Computed values

Calculations on Fe substituting for Si (Fe_Si) in 4H-silicon carbide (4H polytype, charge +2, spin 1, on the hexagonal site of Si, about C3v symmetry, nucleus: C with 1 Fe at 1.91 Å and 3 Si at 1.92 to 1.93 Å, 1.91 Å from the atom with the most spin, mean of 3 alike) with DD-PBE0 on HSE06 geometries (remark: may be spin-contaminated) yield an isotropic ¹³C hyperfine coupling constant of -9.59 MHz, a ¹³C anisotropic hyperfine parameter b (A∥ = a + 2b) of -4.03 MHz and a Voronoi spin population of the atom of -0.092 electrons.